compound	space group	method	calculated band gap [eV]
HfPo	P6₃/mmc	r2SCAN+SOC	0.00